Computed values

| formula | space group | system | theory | remark | result |
|---|---|---|---|---|---|
| cubic ordered In0.75Ga0.25As | No. 221 | - | PBEsol | doubtful: the cell and its end members may not have kept one structure | mixing energy relative to InAs and GaAs in the Fm-3m structure 29.29 meV/atom |
| orthorhombic ordered Sn0.25Si0.25Ge0.5 | No. 26 | neutral silicon antisite on the germanium site (site 2 of 2), 32-atom supercell, referenced to the pure elements | optPBE-vdW | doubtful: it includes the strain energy of another functional's geometry | defect formation enthalpy ΔH_f 0.08 eV |
| rhombohedral Nb3N2 | No. 167 | neutral nitrogen vacancy, supercell size: 40 atoms | optB88-vdW | - | density of states within about 0.4 eV of the Fermi energy 0.460 states/eV per atom |
| orthorhombic ordered Cd0.8Hg0.2S0.8Te0.2 | No. 44 | (100) facet, 6.4 Å thick layer | PBEsol | - | electron affinity χ 4.27 eV |
| rhombohedral Sc4PdNi2Zn | No. 166 | (10-10) facet, 5.2 Å thick layer | PBEsol | - | workfunction 3.42 eV |
| ZrMoWO8 | Cm | - | PBEsol | doubtful | mean atomic volume 16.6 A^3/atom |
| RbBaHgBi | F-43m | - | MACE-MPA-0+D3(BJ) (machine-learned potential) | - | ΔE_f -0.60 eV atom⁻¹ |
| monoclinic InSbTe4 | No. 12 | (010) facet, 8.6 Å thick layer | r2SCAN | - | density of states within about 0.2 eV of the Fermi energy 0.435 states/eV per atom |
| monoclinic RhPt8Al2 | No. 12 | (100) facet, 13.3 Å thick layer | PET-OMat-S (machine-learned potential) | - | surface formation energy 1.77 J m⁻² |
| cubic Hf4Co7Ge6 | No. 229 | tungsten on the cobalt site (6-fold site), 1 in every 14 substituted | r2SCAN | - | density of states within about 0.4 eV of the Fermi energy 0.441 states/eV per atom |
| Al6AsN5 | P31m | - | PET-OMAD-S (machine-learned potential) | - | G_H 88.51 GPa; Young's modulus (Voigt–Reuss–Hill average) 225.1 GPa; maximum phonon frequency at Γ (simulation cell) 714.9 cm^-1; mixing energy relative to AlN and AlAs in the P63mc structure 157.4 meV/atom; isotropic Poisson ratio (VRH) 0.272; longitudinal sound velocity v_l (polycrystalline) 8.925 km s⁻¹ |
| rhombohedral Sb4Te2S | No. 166 | neutral sulfur vacancy, supercell size: 28 atoms | r2SCAN+D3(BJ) | - | calculated electronic gap between occupied and empty levels 0.000 eV |
| tetragonal ordered Cs0.75K0.25AgF3 | No. 89 | - | LDA | doubtful: it includes the strain energy of another functional's geometry | mixing energy relative to CsAgF3 and KAgF3 in the I4/mcm structure -0.021 meV/atom |
| tetragonal ordered Ga0.75Al0.25P | No. 121 | tin on the phosphorus site, 1 in every 16 substituted | OFR2 | - | calculated largest energy gap near the Fermi level 0.796 eV; calculated electronic gap between occupied and empty levels 0.000 eV |
| cubic Hf2MnRh | No. 225 | (110) facet, 11.2 Å thick layer | PBEsol | - | surface formation energy 2.32 J m⁻² |
| orthorhombic Ta2WVS8 | No. 25 | neutral interstitial fluorine, supercell size: 24 atoms | PBEsol | - | density of states within about 0.4 eV of the Fermi energy 0.483 states/eV per atom; total magnetization of the cell 0.000 μB; largest on-site spin moment 0.000 μB |